Computed values

According to LAK, ZrTiGe2 in P2/m has a calculated bandgap of 0.0 eV. At the HSE06 level, HfSe2 in Pa-3 shows a calculated bandgap of 0.6 eV. Measurements on HfSe2 (P-3m1) find a band gap of 1.13 eV.